DFT results

## LiHfPtIn in F-43m
DFT (LDA) results
CBM effective mass: 1.34 m_0

## Si$_{2}$Sb$_{2}$Te$_{5}$Se in P1
r²SCAN+D3(BJ) results
ΔH$_{f}$: -0.17 eV atom⁻¹

## NiGe$_{2}$ in Fm-3m
DFT-PBEsol results
bulk modulus: 124 GPa

## Na$_{2}$Bi$_{2}$O$_{2}$SSe in P4mm, [001] axis strained uniaxially by -1.5%
DD-RSH-CAM results
calculated bandgap: 1.89 eV

## TaRh in Cmcm
DFT-HSE06 results
remark: doubtful: it includes the strain energy of another functional's geometry
energy relative to the P4/mmm phase: -13.43 meV/atom

## LaAgZnGa$_{2}$ in I-4m2
OFR2 results
ΔH$_{f}$: -0.52 eV atom⁻¹

## ZnHgBi$_{2}$As$_{2}$ in Pm
DFT-HSE06 results
cell volume per atom: 25.3 A^3/atom

## CsRbCd$_{2}$P$_{2}$ in P-3m1
DFT-PBEsol results
lowest optical phonon frequency at Γ (imaginary shown as negative): 43.22 1/cm
direction-averaged lattice contribution to the thermal conductivity at 300 K: 1.482 W m⁻¹ K⁻¹
phonon thermal conductivity perpendicular to the c-axis at 300 K: 1.889 W m⁻¹ K⁻¹
lattice thermal conductivity in the c direction at 300 K: 0.667 W m⁻¹ K⁻¹
direction-averaged lattice contribution to the thermal conductivity at 300 K with every element isotopically pure: 1.495 W m⁻¹ K⁻¹

## chalcopyrite CuGaTe$_{2}$, [100] axis strained uniaxially by +2%
DFT-HSE06 results
calculated minimum direct energy gap: 1.282 eV
strain energy: 1.651 meV/atom
σ (uniaxial, tension positive): 0.973 GPa
experiment: unstrained CuGaTe2 (chalcopyrite, I-42d): band gap 1.24 eV

## Cd$_{2}$Mg$_{3}$S$_{3}$Se$_{2}$ in R3m
PET-MAD-S 1.6 (machine-learned potential) results
cell volume per atom: 25.1 A^3/atom

## Sr$_{5}$Se$_{4}$Te in Immm
PET-OMat-S (machine-learned potential) results
cell volume per atom: 32.7 A^3/atom

## HfTiCu in I4mm
DFT-HSE06 results
lowest optical phonon frequency at Γ (imaginary shown as negative): 139.8 1/cm